Calculated properties

crystal, theory, d(Au-O) to the leaving ligand in the reactant [angstrom], overall Wiberg-Mayer bond order between the leaving ligand and the rest of the complex, k_rel (relaxed force constant) of the bond undergoing dissociation [N/m], "Q_Bader(L), L = leaving ligand, reactant geometry [e]", vertical electronic dissociation energy (unrelaxed fragments) [kJ mol⁻¹]
the gas-phase reaction AuMe3(OH2) → AuMe3 + H2O, PBE0-D3(BJ), 2.240, 0.15, 81, 0.10, 74